Relaxed structures from a DFT study of Si on Se's site in MgZn7Se8 (F-43m)

They can include metastable forms and reference structures, such as a clean host or a free molecule. Learned potentials proposed many of the starting structures, and made any amorphous part.

A periodic cell (Mg4Se31SiZn28, charge -2), relaxed in r2SCAN:
64
Lattice="0 11.4043 0 -11.4043 0 0 0 0 11.4043" pbc="T T T"
Zn -2.82 2.863 0.021
Zn -2.868 8.539 0.018
Zn -8.544 8.584 0.024
Zn -8.672 2.734 0.153
Si -10.009 1.395 1.417
Se -4.279 1.44 1.423
Se -1.441 4.312 1.442
Se -9.967 7.123 1.422
Se -1.481 9.923 1.44
Se -7.094 9.967 1.441
Se -7.129 4.278 1.459
Se -4.257 7.151 1.452
Zn -8.652 0.133 2.737
Zn -11.278 2.746 2.733
Zn -2.812 0.032 2.843
Zn -2.852 5.718 2.836
Zn -11.372 8.591 2.843
Zn -5.693 8.555 2.838
Zn -5.726 2.873 2.865
Zn -8.536 5.678 2.867
Se -1.449 7.18 4.227
Se -4.226 9.955 4.226
Se -7.125 1.465 4.272
Se -1.429 1.455 4.291
Se -9.943 4.276 4.269
Se -4.259 4.295 4.288
Se -7.115 7.148 4.287
Se -9.953 9.979 4.29
Zn -11.388 0.019 5.671
Mg -5.693 -0.001 5.693
Zn -2.847 2.827 5.708
Zn -8.538 2.869 5.675
Zn -5.706 5.704 5.706
Mg -0.001 5.71 5.693
Zn -8.579 8.567 5.705
Zn -2.836 8.569 5.683
Se -9.964 1.444 7.129
Se -7.119 4.29 7.143
Se -4.263 7.144 7.124
Se -1.417 9.988 7.114
Se -4.257 1.464 7.153
Se -1.456 4.249 7.159
Se -9.942 7.153 7.15
Se -7.156 9.951 7.158
Zn -2.872 0.002 8.527
Zn -0.002 8.532 8.528
Zn -8.541 0.019 8.581
Zn -5.715 2.825 8.566
Zn -11.385 2.868 8.583
Zn -8.581 5.699 8.566
Zn -2.847 5.694 8.558
Zn -5.712 8.562 8.557
Se -1.501 1.462 9.896
Se -4.239 4.239 9.94
Se -7.165 7.169 9.941
Se -9.943 9.903 9.897
Se -7.114 1.442 9.976
Se -9.959 4.294 9.976
Se -1.43 7.133 9.974
Se -4.272 9.977 9.972
Mg -11.402 0.001 11.367
Zn -5.731 0.001 11.402
Mg -5.705 5.701 11.395
Zn -0.002 5.672 11.403

A periodic cell (Mg4Se31SiZn28), relaxed in r2SCAN:
64
Lattice="0 11.4043 0 -11.4043 0 0 0 0 11.4043" pbc="T T T"
Zn -5.744 0.008 0.023
Zn -8.584 8.593 0.019
Zn -2.813 8.603 0.008
Zn -8.589 2.91 0.119
Mg -11.382 0.256 0.249
Se -1.588 4.348 1.343
Se -4.266 1.413 1.413
Se -6.975 4.314 1.391
Se -9.985 7.103 1.416
Se -4.237 7.245 1.464
Se -7.18 10.016 1.466
Se -1.418 9.985 1.495
Si -9.747 1.909 1.908
Zn -0.526 2.525 2.515
Zn -8.477 5.653 2.735
Zn -8.589 0.121 2.912
Zn -5.664 2.858 2.853
Zn -2.907 5.752 2.87
Zn -5.791 8.537 2.861
Zn -11.371 8.554 2.869
Zn -2.938 11.324 2.884
Se -9.834 3.815 3.812
Se -1.399 7.11 4.238
Se -6.973 1.397 4.31
Se -1.573 1.355 4.348
Se -4.273 4.298 4.297
Se -7.189 7.083 4.282
Se -4.259 9.835 4.275
Se -9.951 9.967 4.295
Mg -11.295 5.499 5.492
Zn -8.476 2.734 5.654
Zn -5.73 5.692 5.703
Zn -8.584 8.53 5.731
Zn -2.807 8.49 5.727
Zn -11.4 11.373 5.683
Zn -2.901 2.866 5.753
Mg -5.611 11.323 5.802
Se -9.98 1.42 7.1
Se -1.397 4.247 7.103
Se -7.192 4.28 7.087
Se -10.013 7.104 7.097
Se -4.296 7.127 7.128
Se -1.421 9.979 7.139
Se -4.232 1.465 7.242
Se -7.201 9.935 7.196
Zn -5.798 2.84 8.542
Zn -11.37 2.872 8.546
Zn -8.591 5.729 8.528
Zn -2.809 5.717 8.498
Zn -8.58 0.014 8.595
Zn -2.813 0 8.606
Zn -11.397 8.584 8.583
Zn -5.715 8.569 8.574
Se -4.274 4.274 9.829
Se -7.21 7.198 9.931
Se -7.181 1.461 10.026
Se -1.42 1.502 9.974
Se -9.958 4.301 9.966
Se -1.426 7.146 9.972
Se -4.279 9.998 9.998
Se -10.009 10.062 10.059
Zn -2.954 2.876 11.315
Mg -5.618 5.808 11.32
Zn -0.008 5.683 11.376

A periodic cell (Mg4Se31SiZn28, atomic moments summing to 1 μB), relaxed in r2SCAN:
64
Lattice="0 11.4043 0 -11.4043 0 0 0 0 11.4043" pbc="T T T"
Mg -11.401 0.005 0.007
Zn -2.844 8.562 0.007
Se -4.277 1.43 1.418
Se -1.403 4.248 1.43
Se -7.142 4.266 1.407
Se -9.976 7.129 1.418
Se -7.156 10.002 1.429
Si -9.833 1.571 1.494
Se -4.236 7.171 1.461
Se -1.448 9.958 1.463
Zn -5.719 2.871 2.816
Zn -8.536 5.686 2.817
Zn -2.848 5.689 2.846
Zn -0.005 8.539 2.849
Zn -5.72 8.556 2.848
Zn -2.868 11.399 2.849
Zn -0.023 2.756 2.893
Zn -8.645 11.378 2.894
Se -7.176 1.469 4.217
Se -9.943 4.232 4.217
Se -1.466 7.155 4.239
Se -4.255 9.942 4.238
Se -1.467 1.405 4.315
Se -4.28 4.274 4.263
Se -7.133 7.125 4.265
Se -10.001 9.94 4.316
Mg -5.706 0.014 5.684
Zn -8.554 2.855 5.697
Zn -2.869 2.864 5.719
Mg -11.398 5.704 5.689
Zn -5.698 5.707 5.693
Zn -8.542 8.537 5.72
Zn -2.857 8.552 5.699
Zn -0.011 11.398 5.725
Se -9.974 1.431 7.122
Se -7.121 4.286 7.113
Se -1.452 4.256 7.149
Se -4.274 7.133 7.126
Se -7.15 9.955 7.147
Se -1.435 9.972 7.14
Se -4.24 1.456 7.156
Se -9.952 7.167 7.158
Zn -8.535 0.015 8.547
Zn -11.389 2.872 8.547
Zn -5.685 2.864 8.532
Zn -8.543 5.722 8.536
Zn -2.85 0.005 8.565
Zn -2.838 5.711 8.551
Zn -5.694 8.571 8.55
Zn 0 8.557 8.566
Se -7.097 1.445 9.935
Se -1.441 1.474 9.943
Se -9.96 4.308 9.938
Se -4.229 4.251 9.935
Se -7.153 7.178 9.934
Se -9.932 9.964 9.945
Se -1.419 7.133 9.987
Se -4.272 9.988 9.987
Zn -5.722 0.016 11.397
Zn -8.591 2.811 11.369
Zn -2.851 2.852 11.401
Zn -11.39 5.683 11.398
Mg -5.679 5.726 11.382
Zn -8.552 8.554 11.401

A periodic cell (Mg4Se31SiZn28, charge +2), relaxed in r2SCAN with forces of up to 0.13 eV/Å left:
64
Lattice="0 11.4043 0 -11.4043 0 0 0 0 11.4043" pbc="T T T"
Zn -2.908 2.897 0.01
Zn -11.301 5.669 0.003
Zn -2.922 8.514 0.04
Zn -8.443 8.519 0.086
Si -8.97 0.439 0.849
Se -7.063 10.19 1.29
Se -4.28 1.471 1.431
Se -7.224 4.193 1.425
Se -1.462 4.351 1.403
Se -9.971 7.173 1.427
Se -4.371 7.203 1.478
Se -1.564 9.866 1.577
Zn -8.539 5.724 2.8
Zn -2.928 0.038 2.866
Zn -5.807 2.822 2.85
Zn -2.968 5.734 2.854
Zn -0.055 8.461 2.899
Zn -5.714 8.62 2.949
Zn -0.325 3.194 3.142
Zn -9.058 11.341 3.098
Se -7.341 1.395 4.166
Se -9.922 4.278 4.225
Se -1.398 1.4 4.266
Se -4.333 4.247 4.25
Se -1.533 7.119 4.275
Se -7.158 7.164 4.264
Se -4.285 10.012 4.287
Se -10.129 9.792 4.485
Mg -5.819 0.048 5.69
Zn -8.551 2.841 5.701
Zn -2.824 2.896 5.666
Mg -11.377 5.735 5.718
Zn -5.704 5.734 5.667
Zn -2.894 8.582 5.692
Zn -11.397 0.026 5.789
Zn -8.525 8.495 5.808
Se -4.219 1.486 7.038
Se -9.972 1.457 7.147
Se -7.151 4.333 7.072
Se -4.273 7.138 7.111
Se -1.464 10.022 7.148
Se -1.434 4.264 7.159
Se -7.179 9.942 7.205
Se -9.931 7.133 7.277
Zn -0.306 8.306 8.32
Zn -5.537 3.022 8.368
Zn -2.915 0.073 8.517
Zn -8.399 0.179 8.517
Zn -2.832 5.733 8.536
Zn -5.689 8.536 8.549
Zn -11.377 2.891 8.561
Zn -8.56 5.598 8.658
Se -6.824 1.54 9.748
Se -1.519 1.541 9.92
Se -4.218 4.328 9.935
Se -7.187 7.176 9.934
Se -4.203 9.948 9.924
Se -9.916 4.138 10.082
Se -1.411 7.115 10.053
Se -9.656 10.439 10.382
Zn -5.533 0.09 11.23
Mg -0.454 11.189 11.263
Zn -8.378 2.588 11.355
Mg -5.767 5.684 11.401

A periodic cell (Mg4Se31SiZn28, charge +4), relaxed in r2SCAN:
64
Lattice="0 11.4043 0 -11.4043 0 0 0 0 11.4043" pbc="T T T"
Se -4.271 1.473 1.371
Se -7.134 4.269 1.448
Se -1.422 4.294 1.351
Se -9.93 7.135 1.384
Se -7.074 9.957 1.35
Se -4.177 7.201 1.454
Se -1.379 10.055 1.558
Si -11.289 0.269 2.642
Zn -5.669 2.861 2.803
Zn -8.564 5.707 2.812
Zn -2.807 5.719 2.819
Zn -0.014 8.361 2.806
Zn -5.664 8.557 2.82
Zn -3.091 11.394 2.826
Zn -0.217 3.116 3.004
Zn -8.143 11.132 3.08
Se -10.141 10.175 4.101
Se -1.386 1.316 4.223
Se -7.134 1.513 4.214
Se -9.889 4.193 4.191
Se -4.259 4.305 4.209
Se -7.097 7.116 4.207
Se -1.45 7.144 4.253
Se -4.253 9.911 4.267
Mg -11.327 5.705 5.646
Mg -5.66 0.049 5.679
Zn -8.519 2.859 5.731
Zn -5.667 5.712 5.67
Zn -2.836 8.527 5.716
Zn -3.077 3.133 5.927
Zn -11.398 0.03 5.952
Zn -8.226 8.263 5.961
Se -7.097 4.299 7.089
Se -1.393 4.294 7.133
Se -4.261 7.132 7.11
Se -7.116 9.992 7.133
Se -9.925 1.469 7.153
Se -4.206 1.46 7.164
Se -9.941 7.176 7.157
Se -1.426 9.957 7.154
Zn -8.522 0.007 8.529
Zn -11.384 2.882 8.525
Zn -5.664 2.89 8.516
Zn -8.509 5.725 8.522
Zn -2.818 5.732 8.527
Zn -5.663 8.573 8.526
Zn -2.792 0.033 8.559
Zn -11.36 8.595 8.567
Se -7.072 1.418 9.927
Se -1.427 1.529 9.929
Se -9.973 4.319 9.939
Se -4.224 4.287 9.903
Se -7.114 7.175 9.906
Se -9.878 9.978 9.947
Se -4.253 10.033 9.942
Se -1.363 7.142 9.951
Zn -8.188 3.198 11.027
Zn -3.014 8.388 11.15
Mg -0.018 0 11.251
Zn -2.878 2.887 11.336
Zn -8.517 8.519 11.344
Zn -5.664 0.032 11.388
Zn -11.364 5.732 11.397
Mg -5.651 5.746 11.395

A periodic cell (Mg4Se31SiZn28, charge -1, atomic moments summing to 0.4 μB), relaxed in r2SCAN:
64
Lattice="0 11.4043 0 -11.4043 0 0 0 0 11.4043" pbc="T T T"
Mg -11.372 0.034 0.036
Zn -8.651 2.758 0.005
Zn -2.868 2.879 0.007
Zn -8.526 8.54 0.009
Zn -2.828 8.579 0.015
Se -4.283 1.428 1.42
Se -7.157 4.248 1.424
Se -1.473 4.32 1.427
Se -9.978 7.123 1.42
Se -4.231 7.173 1.441
Se -7.083 9.933 1.429
Si -9.863 1.54 1.544
Se -1.443 9.964 1.481
Zn -0.03 2.752 2.731
Zn -8.652 11.375 2.733
Zn -5.742 2.851 2.846
Zn -8.556 5.661 2.846
Zn -2.847 0.026 2.874
Zn -2.878 5.72 2.861
Zn -5.685 8.525 2.862
Zn -11.381 8.561 2.873
Se -7.172 1.431 4.227
Se -9.976 4.233 4.227
Se -1.464 7.171 4.246
Se -4.235 9.941 4.246
Se -1.461 1.454 4.31
Se -4.289 4.276 4.273
Se -7.132 7.116 4.272
Se -9.953 9.946 4.31
Zn -11.394 0.014 5.668
Mg -5.705 0.008 5.689
Zn -8.564 2.843 5.661
Zn -2.878 2.855 5.722
Mg -11.398 5.7 5.689
Zn -5.709 5.698 5.697
Zn -8.552 8.528 5.722
Zn -2.833 8.572 5.718
Se -9.977 1.43 7.123
Se -7.135 4.273 7.102
Se -4.271 7.135 7.121
Se -1.404 10.002 7.132
Se -4.234 1.442 7.167
Se -1.464 4.256 7.157
Se -9.965 7.172 7.166
Se -7.15 9.942 7.157
Zn -5.702 2.846 8.519
Zn -8.56 5.708 8.52
Zn -8.527 0.02 8.551
Zn -2.822 0.015 8.575
Zn -11.386 2.879 8.551
Zn -2.838 5.721 8.558
Zn -11.391 8.584 8.575
Zn -5.686 8.569 8.558
Se -7.097 1.449 9.941
Se -9.959 4.312 9.941
Se -4.248 4.253 9.916
Se -7.152 7.159 9.918
Se -1.441 1.49 9.959
Se -1.413 7.149 9.982
Se -9.916 9.964 9.959
Se -4.259 9.995 9.983
Zn -5.731 0.005 11.398
Mg -5.699 5.706 11.398
Zn 0.001 5.678 11.398

A periodic cell (Mg4Se31SiZn28, charge +1, atomic moments summing to 0.5 μB), relaxed in r2SCAN:
64
Lattice="0 11.4043 0 -11.4043 0 0 0 0 11.4043" pbc="T T T"
Zn -2.815 8.6 0
Zn -8.457 2.938 0.12
Mg -11.4 0.151 0.17
Se -4.261 1.41 1.403
Se -1.544 4.302 1.383
Se -6.935 4.367 1.397
Se -9.974 7.105 1.41
Se -7.181 10.022 1.433
Se -4.228 7.242 1.463
Se -1.429 9.979 1.505
Si -9.731 2.052 1.96
Zn -0.554 2.489 2.643
Zn -8.447 5.696 2.735
Zn -5.622 2.886 2.818
Zn -2.908 5.74 2.873
Zn -11.377 8.531 2.851
Zn -5.781 8.532 2.863
Zn -2.956 11.321 2.88
Zn -8.509 0.018 2.955
Se -9.823 3.861 3.802
Se -7.022 1.454 4.25
Se -1.41 7.118 4.231
Se -4.279 4.301 4.311
Se -7.186 7.108 4.291
Se -4.278 9.847 4.27
Se -9.987 9.998 4.28
Se -1.619 1.33 4.407
Mg -11.33 5.539 5.529
Zn -8.504 2.764 5.671
Zn -5.728 5.715 5.718
Zn -8.586 8.545 5.733
Zn -2.819 8.5 5.719
Zn -0.014 11.377 5.733
Zn -2.932 2.883 5.801
Mg -5.648 11.345 5.759
Se -9.981 1.431 7.105
Se -1.392 4.24 7.124
Se -7.194 4.284 7.085
Se -10.004 7.106 7.105
Se -4.289 7.134 7.133
Se -4.273 1.458 7.24
Se -7.208 9.959 7.176
Se -1.43 9.962 7.152
Zn -5.791 2.869 8.55
Zn -8.586 5.718 8.545
Zn -2.804 5.72 8.504
Zn -5.718 8.587 8.547
Zn -8.58 0.021 8.586
Zn -11.37 2.865 8.567
Zn -0.002 8.558 8.584
Zn -2.825 11.401 8.596
Se -4.251 4.271 9.838
Se -7.201 7.208 9.914
Se -7.173 1.461 10.016
Se -1.423 1.495 9.98
Se -9.942 4.267 10.009
Se -1.418 7.127 9.992
Se -9.995 10.037 10.027
Se -4.282 9.996 9.993
Zn -2.938 2.88 11.328
Mg -5.59 5.834 11.285
Zn -5.731 0.021 11.4
Zn -11.399 5.67 11.393
Zn -8.586 8.577 11.399

A periodic cell (Mg4Se31SiZn28, charge +3, atomic moments summing to 0.5 μB), relaxed in r2SCAN:
64
Lattice="0 11.4043 0 -11.4043 0 0 0 0 11.4043" pbc="T T T"
Zn -2.901 2.893 0.006
Zn -11.336 5.669 0.016
Mg -5.772 5.675 0.002
Zn -2.914 8.527 0.037
Zn -8.46 8.445 0.09
Si -8.846 0.342 0.711
Se -7.077 10.139 1.342
Se -4.275 1.475 1.438
Se -7.232 4.186 1.448
Se -1.472 4.34 1.406
Se -9.988 7.152 1.435
Se -4.337 7.172 1.461
Se -1.543 9.89 1.555
Zn -5.734 2.875 2.85
Zn -8.582 5.698 2.814
Zn -2.915 0.034 2.86
Zn -2.933 5.736 2.871
Zn -0.046 8.486 2.883
Zn -5.601 8.465 3.043
Zn -8.667 11.317 3.131
Zn -0.364 3.176 3.152
Se -7.239 1.482 4.218
Se -9.947 4.246 4.228
Se -1.442 1.402 4.287
Se -4.317 4.28 4.275
Se -7.192 7.135 4.268
Se -1.508 7.149 4.272
Se -4.266 10.001 4.285
Se -10.077 9.893 4.363
Zn -11.402 0.028 5.739
Mg -5.779 0.029 5.71
Zn -8.577 2.866 5.733
Zn -2.862 2.887 5.697
Mg -11.387 5.731 5.712
Zn -5.724 5.733 5.688
Zn -2.882 8.576 5.711
Zn -8.569 8.529 5.754
Se -9.995 1.451 7.131
Se -4.258 1.493 7.095
Se -7.165 4.334 7.1
Se -4.286 7.142 7.113
Se -1.447 10.029 7.141
Se -1.459 4.274 7.151
Se -9.939 7.157 7.244
Se -7.191 9.934 7.174
Zn -0.324 8.285 8.31
Zn -8.431 0.153 8.449
Zn -5.577 3.032 8.419
Zn -2.922 0.061 8.519
Zn -0.005 2.89 8.525
Zn -2.854 5.733 8.535
Zn -5.712 8.534 8.534
Zn -8.585 5.63 8.638
Se -6.895 1.492 9.8
Se -1.528 1.548 9.897
Se -4.225 4.321 9.95
Se -7.185 7.164 9.931
Se -4.234 9.948 9.933
Se -9.961 4.159 10.055
Se -1.424 7.112 10.054
Se -9.654 10.373 10.341
Mg -0.493 11.136 11.15
Zn -5.515 0.085 11.281
Zn -8.378 2.735 11.297

A periodic cell (Mg4Se31SiZn28, charge -2), relaxed in r2SCAN:
64
Lattice="0 11.4043 0 -11.4043 0 0 0 0 11.4043" pbc="T T T"
Mg -11.399 0.005 0.006
Zn -5.695 0.003 0.001
Zn -2.874 2.833 0.005
Zn -11.401 5.709 0.001
Zn -8.571 8.529 0.006
Se -4.275 1.416 1.429
Se -7.144 4.259 1.44
Se -1.423 4.268 1.419
Se -9.988 7.128 1.43
Se -7.137 9.982 1.419
Se -9.932 1.474 1.466
Se -4.241 7.163 1.458
Se -1.456 9.947 1.45
Zn -5.694 2.848 2.837
Zn -8.556 5.708 2.837
Zn -0.017 2.853 2.871
Zn -2.858 5.687 2.878
Zn -5.718 8.546 2.877
Zn -0.02 8.529 2.852
Zn -8.554 11.388 2.869
Zn -2.875 11.383 2.852
Se -7.162 1.463 4.24
Se -9.941 4.242 4.241
Se -1.456 7.167 4.223
Se -4.238 9.948 4.222
Se -1.432 1.413 4.275
Se -4.292 4.247 4.251
Se -7.157 7.112 4.25
Se -9.991 9.972 4.275
Zn -8.556 2.847 5.73
Zn -2.853 2.875 5.702
Mg -0.027 5.706 5.7
Zn -8.529 8.551 5.703
Mg -5.699 11.377 5.7
Zn -0.015 11.389 5.726
Zn -5.594 5.811 5.797
Zn -2.966 8.439 5.804
Se -9.982 1.417 7.119
Se -7.14 4.264 7.105
Si -4.279 7.119 7.142
Se -1.416 9.989 7.122
Se -4.237 1.452 7.159
Se -1.427 4.209 7.171
Se -9.953 7.168 7.159
Se -7.189 9.97 7.172
Zn -2.942 5.785 8.44
Zn -5.61 8.455 8.443
Zn -8.565 0.001 8.544
Zn -11.394 2.832 8.546
Zn -5.696 2.882 8.543
Zn -8.523 5.709 8.542
Zn -0.033 8.553 8.566
Zn -2.851 11.371 8.565
Se -7.126 1.431 9.969
Se -1.453 1.454 9.951
Se -4.215 4.217 9.955
Se -9.972 4.279 9.97
Se -1.404 7.11 10
Se -7.187 7.189 9.954
Se -9.949 9.951 9.952
Se -4.293 10 10.001
Zn -8.537 2.867 11.393
Mg -5.683 5.721 11.351
Zn -2.852 8.551 11.372

A periodic cell (Mg4Se31SiZn28, atomic moments summing to 1.1 μB), relaxed in r2SCAN:
64
Lattice="0 11.4043 0 -11.4043 0 0 0 0 11.4043" pbc="T T T"
Zn -8.556 2.847 0.009
Zn -2.842 2.825 0.024
Mg -5.7 5.704 0.005
Zn -8.58 8.559 0.024
Zn -2.847 8.551 0.003
Se -4.293 1.426 1.421
Se -1.433 4.282 1.431
Se -9.977 7.107 1.421
Se -7.122 9.968 1.43
Se -1.443 9.959 1.43
Se -9.94 1.463 1.466
Se -7.159 4.244 1.464
Se -4.238 7.165 1.46
Zn -2.832 0.016 2.82
Zn -11.385 8.57 2.82
Zn -8.532 0.009 2.852
Zn -11.392 2.871 2.852
Zn -5.706 2.861 2.867
Zn -8.54 5.695 2.869
Zn -2.835 5.731 2.872
Zn -5.672 8.567 2.872
Se -1.425 7.201 4.208
Se -4.204 9.979 4.207
Se -1.411 1.44 4.257
Se -7.15 1.462 4.251
Se -9.943 4.255 4.253
Se -4.27 4.3 4.295
Se -7.1 7.13 4.296
Se -9.961 9.989 4.258
Zn -11.379 0.022 5.682
Zn -8.574 2.83 5.693
Zn -2.853 2.832 5.691
Mg -0.02 5.726 5.689
Zn -8.567 8.545 5.692
Zn -2.882 8.525 5.721
Mg -5.679 11.387 5.688
Zn -5.728 5.67 5.785
Se -9.975 1.43 7.14
Se -7.166 4.239 7.15
Si -4.225 7.18 7.079
Se -7.144 9.917 7.149
Se -1.393 10.011 7.085
Se -4.242 1.453 7.159
Se -1.489 4.261 7.151
Se -9.952 7.162 7.159
Zn -0.026 8.566 8.524
Zn -2.835 11.381 8.525
Zn -5.716 2.819 8.56
Zn -0.03 2.854 8.55
Zn -8.586 5.689 8.559
Zn -2.938 5.669 8.576
Zn -5.736 8.479 8.581
Zn -8.554 11.374 8.551
Se -1.469 1.454 9.936
Se -1.449 7.127 9.95
Se -9.952 9.932 9.935
Se -7.141 1.405 9.981
Se -4.263 4.195 9.977
Se -9.997 4.263 9.982
Se -7.207 7.141 9.975
Se -4.271 9.956 9.953
Mg -11.389 0.014 11.387
Zn -0.027 5.693 11.395
Zn -5.711 11.377 11.397

A periodic cell (Mg4Se31SiZn28, charge +2), relaxed in r2SCAN with forces of up to 0.10 eV/Å left:
64
Lattice="0 11.4043 0 -11.4043 0 0 0 0 11.4043" pbc="T T T"
Mg -0.002 0.017 0.016
Mg -5.724 5.698 0.044
Zn -8.604 8.525 0.048
Zn -2.742 8.477 0.019
Zn -2.82 2.734 0.076
Zn -6.022 0.293 0.309
Se -9.942 1.485 1.448
Se -1.446 4.289 1.387
Se -10.082 7.117 1.375
Se -4.219 7.172 1.417
Se -1.5 9.972 1.444
Se -4.267 1.355 1.513
Se -7.214 4.257 1.475
Se -7.108 9.92 1.458
Zn -8.552 0.025 2.827
Zn -11.395 2.892 2.821
Zn -5.726 2.863 2.834
Zn -8.659 5.708 2.817
Zn -2.83 5.745 2.83
Zn -0.053 8.57 2.832
Zn -5.59 8.553 2.89
Zn -2.87 11.296 2.975
Se -7.159 1.469 4.233
Se -1.435 1.473 4.213
Se -4.242 4.272 4.235
Se -7.155 7.152 4.208
Se -1.462 7.178 4.248
Se -9.968 9.992 4.19
Se -9.979 4.266 4.266
Se -4.167 9.816 4.408
Zn -6.017 5.397 5.349
Zn -11.255 0.179 5.545
Zn -8.64 8.524 5.635
Zn -2.837 2.82 5.703
Zn -8.539 2.888 5.677
Mg -0.083 5.684 5.733
Mg -5.684 11.391 5.657
Zn -2.613 8.554 5.929
Se -1.131 10.196 7.027
Se -4.247 1.431 7.131
Se -9.97 1.544 7.109
Se -9.959 7.157 7.121
Se -7.283 10.003 7.068
Se -7.098 4.285 7.157
Se -1.603 4.274 7.218
Si -3.253 7.617 8.064
Zn -2.732 0.005 8.378
Zn -8.65 0.058 8.511
Zn -5.71 2.75 8.533
Zn -0.107 2.846 8.53
Zn -8.639 5.684 8.508
Zn -11.228 8.733 8.482
Zn -3.331 5.376 8.592
Zn -6.242 8.804 8.785
Se -4.029 9.471 9.437
Se -1.353 7.27 9.771
Se -1.498 1.408 9.942
Se -10.017 4.241 9.921
Se -7.179 1.41 9.955
Se -7.261 7.08 9.987
Se -9.872 10.005 10.001
Se -4.398 4.004 10.143
Zn -0.013 5.621 11.335
Zn -8.589 2.885 11.395

A periodic cell (Mg4Se31SiZn28, charge +4), relaxed in r2SCAN:
64
Lattice="0 11.4043 0 -11.4043 0 0 0 0 11.4043" pbc="T T T"
Zn -5.665 0.029 0.003
Zn -8.561 2.843 0.035
Zn -11.376 5.738 0.002
Mg -5.687 5.712 0.117
Zn -2.824 8.581 0.065
Zn -2.598 2.647 0.244
Zn -8.756 8.806 0.245
Se -9.948 1.456 1.442
Se -4.281 1.457 1.429
Se -1.408 4.342 1.43
Se -9.948 7.122 1.427
Se -7.061 9.995 1.43
Se -1.414 9.988 1.425
Se -7.162 4.243 1.461
Se -4.217 7.187 1.457
Zn -8.543 0.018 2.821
Zn -2.808 0.033 2.811
Zn -11.385 2.861 2.821
Zn -5.691 2.889 2.847
Zn -8.517 5.714 2.846
Zn -2.868 5.737 2.847
Zn -5.667 8.534 2.847
Zn -11.37 8.595 2.812
Se -1.398 1.447 4.25
Se -7.124 1.462 4.201
Se -9.94 4.279 4.201
Se -1.42 7.17 4.188
Se -9.958 10.006 4.25
Se -4.233 9.983 4.186
Se -4.237 4.287 4.279
Se -7.117 7.166 4.28
Zn -2.475 8.928 5.344
Zn -8.749 2.653 5.467
Zn -5.873 5.53 5.466
Zn -11.378 0.026 5.671
Mg -5.659 0.028 5.661
Zn -2.826 2.822 5.667
Mg -11.374 5.745 5.661
Zn -8.582 8.578 5.668
Se -9.97 1.434 7.129
Se -4.205 1.456 7.119
Se -1.401 4.231 7.081
Se -9.945 7.198 7.12
Se -7.172 10.002 7.083
Se -1.383 10.02 7.146
Se -7.143 4.261 7.192
Si -5.509 5.89 8.152
Zn -8.533 0.035 8.528
Zn -2.848 0.031 8.522
Zn -5.739 2.617 8.515
Zn -11.369 2.871 8.527
Zn -8.785 5.665 8.517
Zn -11.372 8.555 8.521
Zn -2.393 5.451 8.804
Zn -5.953 9.009 8.805
Se -4.381 4.399 9.716
Se -6.998 7.018 9.714
Se -1.463 1.505 9.893
Se -9.898 9.94 9.893
Se -7.143 1.404 10.015
Se -9.999 4.261 10.015
Se -1.385 7.202 9.999
Se -4.203 10.018 9.998
Mg -11.378 0.025 11.335

A periodic cell (Mg4Se31SiZn28, charge -1, atomic moments summing to 0.5 μB), relaxed in r2SCAN:
64
Lattice="0 11.4043 0 -11.4043 0 0 0 0 11.4043" pbc="T T T"
Mg -11.399 0.005 0.003
Zn -2.868 2.836 0.019
Zn -8.535 2.869 0.022
Zn -8.568 8.535 0.019
Se -4.294 1.425 1.43
Se -1.437 4.283 1.432
Se -9.978 7.109 1.43
Se -1.467 9.936 1.421
Se -7.121 9.966 1.433
Se -9.935 1.468 1.469
Se -7.131 4.272 1.457
Se -4.244 7.16 1.454
Zn -0.015 8.54 2.82
Zn -2.862 11.387 2.821
Zn -8.535 -0.001 2.858
Zn -11.403 2.869 2.857
Zn -5.686 2.882 2.87
Zn -8.521 5.717 2.871
Zn -2.846 5.727 2.881
Zn -5.677 8.557 2.881
Se -1.418 1.41 4.242
Se -7.15 1.476 4.241
Se -9.927 4.253 4.242
Se -1.443 7.193 4.229
Se -9.992 9.982 4.243
Se -4.211 9.961 4.229
Se -4.265 4.294 4.313
Se -7.105 7.135 4.316
Zn -11.393 0.008 5.698
Zn -8.564 2.838 5.713
Zn -2.832 2.822 5.697
Mg -0.016 5.713 5.69
Zn -8.579 8.569 5.698
Mg -5.691 11.388 5.69
Zn -5.686 5.708 5.844
Zn -2.892 8.512 5.796
Se -9.977 1.427 7.133
Se -1.401 4.176 7.138
Si -4.226 7.181 7.144
Se -7.228 10.003 7.139
Se -1.387 10.017 7.12
Se -4.239 1.446 7.164
Se -7.159 4.245 7.165
Se -9.958 7.165 7.164
Zn -2.932 5.66 8.367
Zn -5.743 8.475 8.369
Zn -8.581 0.008 8.575
Zn -11.395 2.824 8.575
Zn -5.688 2.837 8.58
Zn -8.566 5.717 8.581
Zn -0.037 8.547 8.564
Zn -2.857 11.367 8.565
Se -4.213 4.218 9.946
Se -1.461 7.088 9.941
Se -7.186 7.191 9.947
Se -4.315 9.944 9.942
Se -7.132 1.42 9.997
Se -1.469 1.449 9.956
Se -9.984 4.273 9.997
Se -9.955 9.934 9.956
Mg -5.684 5.72 11.351
Zn -0.034 5.714 11.392
Zn -2.867 8.536 11.361
Zn -5.69 11.371 11.393
